K6MnO4 (P63mc), Fe substituting for Mn, 1 in 4 by RPBE (remark: doubtful: it includes the strain energy of another functional's geometry) → ΔE_sub 0.45 eV